First-principles data

An O atom (neighbours Zn at 2.04 Å (which has 4 O), Zn at 2.07 Å (5 O), In at 2.13 Å (5 O), In at 2.13 Å (6 O); 2.55 Å from the defect) at interstitial H (charge 0; as H on metal; nearest metals Zn at 1.7 Å, In at 2.4 Å, Ga at 2.5 Å, Ga at 2.6 Å and In at 3.0 Å) in amorphous InGaZnO₄ cooled from the melt at 3 K/ps was studied in r²SCAN (remark: a learned potential made the glass; this form is never the stable one in HSE06), where its isotropic ¹⁷O hyperfine coupling equals -16.6 MHz, its principal ¹⁷O hyperfine value (smallest in size) equals -7.3 MHz, its principal ¹⁷O hyperfine value (middle in size) equals -7.4 MHz and its principal ¹⁷O hyperfine value (largest in size) equals -35.0 MHz.